Li2TeO4 (space group P4122), (100) surface | the study of adsorption in HSE06+D4 (starting from r²SCAN's structures) | adsorption energy of H by HSE06+D4 -0.04 eV
Ag3AuCd(010) (space group P21/m, No. 11) | the study of adsorption in HSE06+D4 (starting from r²SCAN's structures) | adsorption energy of H by HSE06+D4 0.03 eV | adsorption energy of Cl by HSE06+D4 -0.95 eV | adsorption energy of H less that of Cl by HSE06+D4 0.98 eV
Cu2ZnSiSeS3(010) (space group Cm, No. 8) | the study of adsorption in HSE06+D4 (starting from r²SCAN's structures) (remark: at this coverage) | adsorption energy of H by HSE06+D4 0.69 eV
MoRu4Al3(100) (space group P4/mmm, No. 123) | the study of adsorption in HSE06+D4 (starting from r²SCAN's structures) | adsorption energy of H by HSE06+D4 -1.00 eV | adsorption energy of CO by HSE06+D4 -2.54 eV | adsorption energy of H less that of CO by HSE06+D4 1.53 eV
YHf2B6 (space group P6/mmm), (11-21) surface | the study of adsorption in HSE06+D4 (starting from r²SCAN's structures) | adsorption energy of H by HSE06+D4 -1.19 eV
Ba4IrO6 (space group R-3c), (11-20) surface | the study of adsorption in HSE06+D4 (starting from r²SCAN's structures) | adsorption energy of H by HSE06+D4 -1.16 eV
Tm2Cu2Hg (space group P4/mbm), (201) surface | the study of adsorption in HSE06+D4 (starting from r²SCAN's structures) | adsorption energy of H by HSE06+D4 -0.91 eV | adsorption energy of N by HSE06+D4 -1.88 eV | adsorption energy of H less that of N by HSE06+D4 0.97 eV
Zn3SeS2 (space group Cc), (010) surface | the study of adsorption in HSE06+D4 (starting from r²SCAN's structures) | adsorption energy of H by HSE06+D4 1.82 eV
MgZn3Te4(100) (space group P-43m, No. 215) | the study of adsorption in HSE06+D4 (starting from r²SCAN+rVV10's structures) (remark: at this coverage) | adsorption energy of H by HSE06+D4 1.66 eV
In2(TeO3)3(100) (space group Pnma, No. 62) | the study of adsorption in HSE06+D4 (starting from r²SCAN's structures) | adsorption energy of H by HSE06+D4 0.48 eV
NbGeSb(001) (space group P4/nmm, No. 129) | the study of adsorption in HSE06+D4 (starting from r²SCAN's structures) | adsorption energy of H by HSE06+D4 0.09 eV
Ta8Rh(110) (space group I4/mmm, No. 139) | the study of adsorption in HSE06+D4 (starting from r²SCAN's structures) (remark: on one of two sides that nearly tie) | adsorption energy of H by HSE06+D4 -1.20 eV
delafossite silver indium oxide(01-12) | the study of adsorption in HSE06+D4 (starting from r²SCAN's structures) (remark: at this coverage) | adsorption energy of H by HSE06+D4 -0.197 eV
LiRh4Al3(114) (space group I4/mmm, No. 139) | the study of adsorption in HSE06+D4 (starting from r²SCAN's structures) | adsorption energy of H by HSE06+D4 -0.86 eV | adsorption energy of S by HSE06+D4 -2.02 eV | adsorption energy of H less that of S by HSE06+D4 1.17 eV
BaInAlTe4 (space group P4/nbm), (001) surface, slab: large | the study of adsorption in HSE06+D4 (starting from r²SCAN's structures) | adsorption energy of H by HSE06+D4 0.03 eV
MgCoGe2O6(110) (space group C2/c, No. 15) | the study of adsorption in HSE06+D4 (starting from r²SCAN's structures) | adsorption energy of H by HSE06+D4 0.89 eV